Calculated properties

We ran BEEF-vdW on the (100) surface of Ta8Sn (space group I4/mmm) (19.6 Å film) and found that its density of states within about 0.2 eV of the Fermi level is 1.054 states/eV per atom.

When a (010)-oriented film of NiNb₅ (about 13 Å thick ({110} on the underlying cubic axes), with Ta for the outermost Nb) is calculated with HISS+SOC, the density of states within about 0.2 eV of the Fermi level is 0.863 states/eV per atom.

We ran MS-B86bl on BiTb₂O₂ (space group I4/mmm, #139) and found that its density of states within about 0.2 eV of the Fermi level is 1.910 states/eV per atom, its spin polarisation near the Fermi level is -93.91 % and its largest spin moment on one atom is 5.786 μB.

We ran hybrid DFT (HSE06) on Pd₂Te₃ (10-11) (space group R-3c, #167) (11.5 Å film) and found that its density of states within about 0.2 eV of the Fermi level is 0.397 states/eV per atom.

When the (110) surface of Mg4GaSn5 (space group P4/mmm) (9.4 Å film) is calculated with WC (remark: doubtful), the density of states within about 0.2 eV of the Fermi level is 0.333 states/eV per atom.

We ran DFT (LDA) on AlGa₂N₂As (space group Imm2, #44) and found that its density of states within about 0.2 eV of the Fermi level is 0.102 states/eV per atom.

We ran DFT (LDA) on MoV₄ (0001) (space group R-3m, #166) (8.7 Å film) and found that its density of states within about 0.2 eV of the Fermi level is 1.490 states/eV per atom.

When InPu (101) (space group P4/mmm, #123) (10.5 Å film) is calculated with DFT (PBEsol), the density of states within about 0.2 eV of the Fermi level is 2.725 states/eV per atom, the spin polarisation near the Fermi level is 85.61 % and the largest spin moment on one atom is 5.306 μB.

When Sc4HfAl2 (space group R-3m) is calculated with optB88-vdW, the density of states within about 0.2 eV of the Fermi level is 1.138 states/eV per atom.

We ran DFT (LDA) on Sn₂RhLa (space group Cmcm, #63) and found that its density of states within about 0.2 eV of the Fermi level is 0.496 states/eV per atom.

We ran optPBE-vdW on a (110)-oriented film of Al₄Mn (about 9 Å thick ({210} on the underlying cubic axes), with In for the outermost Al) and found that its density of states within about 0.2 eV of the Fermi level is 0.567 states/eV per atom, its spin polarisation near the Fermi level is -1.68 % and its largest spin moment on one atom is 1.557 μB.

We ran hybrid DFT (HSE06) on Bi₃Ba (111) (space group Pm-3m, #221) (5.8 Å film) (remark: doubtful) and found that its density of states within about 0.2 eV of the Fermi level is 0.323 states/eV per atom.

When a (001)-oriented film of Ru₆Mo (about 12 Å thick ({210} on the underlying cubic axes)) is calculated with DFT (r2SCAN), the density of states within about 0.2 eV of the Fermi level is 1.102 states/eV per atom.

We ran hybrid DFT (HSE06) on InZnHf₄C₂ (space group P-6m2, #187) and found that its density of states within about 0.2 eV of the Fermi level is 0.352 states/eV per atom.

When Pt₄Fe (space group I4/m, #87) is calculated with TASK, the density of states within about 0.2 eV of the Fermi level is 0.941 states/eV per atom, the spin polarisation near the Fermi level is -49.78 % and the largest spin moment on one atom is 3.588 μB.

We ran DFT (PBEsol) on Rh4PdAl5 (space group P4/mmm) and found that its density of states within about 0.2 eV of the Fermi level is 0.259 states/eV per atom, its shear modulus (Hill average) is 95.29 GPa, its Young's modulus (Hill average) is 247.0 GPa, its elastic constant C11 is 331.4 GPa, its elastic constant C12 is 124.4 GPa and its elastic constant C13 is 160.7 GPa.

We ran DFT (PBEsol) on Y₂CaAs₂ (space group P4/mbm, #127) and found that its density of states within about 0.2 eV of the Fermi level is 0.291 states/eV per atom, its shear modulus (Hill average) is 49.16 GPa, its Young's modulus (Hill average) is 119.9 GPa, its elastic constant C11 is 132.6 GPa, its elastic constant C12 is 36.31 GPa and its elastic constant C13 is 39.26 GPa.

When the (11-20) surface of YSc2Pd4Zn (space group R-3m) (6.8 Å film) is calculated with hybrid DFT (HSE06), the density of states within about 0.2 eV of the Fermi level is 0.475 states/eV per atom.

When SnV₈ (space group I4/mmm, #139) is calculated with r2SCAN+SOC, the density of states within about 0.2 eV of the Fermi level is 1.129 states/eV per atom.

When an isolated sheet of VSb₃Se₈ (space group R-3m, #166) (1 layer) is calculated with rVV10, the density of states within about 0.2 eV of the Fermi level is 0.455 states/eV per atom and the largest spin moment on one atom is 1.012 μB.

When ZnNiCoTi (100) (space group I-4m2, #119) (3.8 Å film) is calculated with hybrid DFT (HSE06), the density of states within about 0.2 eV of the Fermi level is 0.649 states/eV per atom.

When Ni3Sn (space group P63/mmc) is calculated with HSE03, the density of states within about 0.2 eV of the Fermi level is 0.368 states/eV per atom.

When Zn₂Ir₂B (100) (space group P4/mbm, #127) (8.5 Å film) is calculated with DFT (LDA) (remark: doubtful), the density of states within about 0.2 eV of the Fermi level is 0.469 states/eV per atom.

We ran DFT (r2SCAN) on La₆GeTe₅ (010) (space group C2/m, #12) (6.7 Å film) and found that its density of states within about 0.2 eV of the Fermi level is 0.490 states/eV per atom.